When (0001)-oriented GaN with NH2 (θ = 0.75) and NH3 (θ = 0.25) preadsorbed on separate top Ga atoms, plus HCl adsorbed at an areal density of 7.6 × 10¹⁴ cm⁻² (1.05 nm² cell) is calculated with r2SCAN+rVV10 (remark: a rebuilt layer, which a real surface needn't reach; from a provisional projection; the polar slab has an unscreened field), the mean ICOHP of the intact N–Ga back bonds before modification, for surface N bonded to 1 H of the added atoms is -5.76 eV and the mean ICOHP of the intact N–Ga back bonds after modification, for surface N bonded to 1 added H is -5.55 eV.